Simulation summary

DFT (r2SCAN) gives neutral Sb on the Sr site (Sb<sub>Sr</sub>) in Sr<sub>4</sub>Sb<sub>3</sub> in #220 (periodic cell with 28 atoms) a mean outward shift of the defect site's first shell of neighbours of -0.063 Å and a largest shift of a host atom of 0.386 Å.

DFT (r2SCAN) predicts that neutral S on the Ni site (S<sub>Ni</sub>) in nickel sulfarsenide in #198 (periodic cell with 24 atoms) has a mean outward shift of the defect site's first shell of neighbours of 0.185 Å and a largest shift of a host atom of 0.201 Å.

DFT (r2SCAN) gives neutral Mg on the In site (Mg<sub>In</sub>) (3-fold site) in Mg<sub>2</sub>La<sub>3</sub>In<sub>4</sub> in #12 (periodic cell with 36 atoms) a mean outward shift of the defect site's first shell of neighbours of 0.009 Å and a largest shift of a host atom of 0.480 Å.

r²SCAN+D3(BJ) predicts that a neutral Hf vacancy (VHf) (next to 3 S) in Hf3SSeTe4 in P3m1 (36-atom cell) (remark: doubtful: the cell, or its vacuum, may be too small for this result) has a mean outward shift of the defect site's first shell of neighbours of 0.040 Å and a largest shift of a host atom of 0.442 Å.